Calculated properties

brookite (TiO2), +0.8% (010) biaxial strain by PBE0 -> theoretical electronic band gap 4.56 eV [experiment: unstrained TiO2 (brookite, Pbca): band gap 3.2 eV]
Zn3MgO4 (space group P3m1), uniaxial strain ∥ [1-100]: -1.6% by PET-OMAD-S+D3(BJ) (machine-learned potential) -> mean atomic volume 11.6 Å³ per atom